Y4Cu4O4SeS3 (No. 107) by r2SCAN+rVV10 (remark: doubtful: it includes the strain energy of another functional's geometry) -> YCuOSe–YCuOS mixing energy (P4/nmm endmembers as reference) 1.789 meV atom⁻¹